DFT results

LaAlO$_3$ (space group P6$_3$/mmc) was studied in PET-OMat-S (machine-learned potential), where its relative total energy (I4/mcm phase taken as zero) equals 219.2 meV atom⁻¹.
Within MACE-MPA-0 (machine-learned potential), hexagonal YAlO3 (space group P63/mmc) is found to have a relative total energy (I4/mcm phase taken as zero) of 28.67 meV atom⁻¹.
ilmenite-type MgTiO$_3$ was studied in MACE-MPA-0 (machine-learned potential), where its relative total energy (I4/mcm phase taken as zero) equals -268.8 meV atom⁻¹.